Calculated properties

Crystal  Symmetry  Case  Method  Electron affinity χ [eV]
AgCoPO4  P-1  (011) surface, ending in O over O and AgCoP, from the bulk band edges  DFT-HSE06  3.33
Ba$_{4}$P$_{2}$O(112) slab  I4/mmm  terminated by half a layer of O, with P beneath, from the bulk band edges  DFT-HSE06  2.01
CaMg$_{5}$As$_{4}$(10$\bar{1}$0) slab  P$\bar{3}$m1  terminated by half a layer of CaMg, with Mg$_{2}$As$_{2}$ beneath, from the bulk band edges  DFT-HSE06  1.91
CuAu-ordered Ga2SbAs  P-4m2  (100) surface, ending in GaAs over GaSb, from the bulk band edges  DFT-HSE06  4.21